First-principles data

compound & space group & theory & result \\
\hline
Ir3Ag & Cmmm & PBEsol & density 19.50 g/cm³; mean distance to the nearest neighbour 2.712 Å; lattice constant a 5.480 Å; lattice constant b 7.844 Å; lattice constant c 2.712 Å; mean distance from the Ir site to its 12 nearest neighbours 2.742 Å \\
S1 Se1 Sn1 Zn1 & P4/mmm, No. 123 & PBE & density 5.497 g/cm³; mean distance to the nearest neighbour 2.783 Å; lattice constant a 3.936 Å; lattice constant c 5.754 Å; mean distance from the Zn site to its 6 nearest neighbours 2.815 Å \\